Simulation summary

RuIr2Co2 (10-10) (P-3m1, No. 164), film thickness 9.2 Å by mBEEF -> electron work function 4.81 eV
BaScCuTe3 (P21/m), Se substituting for Te (next to 3 Sc), 1 in 18 by DFT-HSE06 -> calculated width of the largest electronic gap close to EF 0.848 eV, calculated electronic gap between occupied and empty levels 0.848 eV
Pb2SnS3 (010) (Pmmn, No. 59), film thickness 6.2 Å by DFT-HSE06 -> ionisation energy 4.28 eV
InGa2PAs2 (Cm, No. 8), Te at the As position (TeAs) (next to 3 Ga and 1 In), substituted fraction x = 1/12 by r2SCAN+D4 (remark: doubtful) -> substitution energy 1.13 eV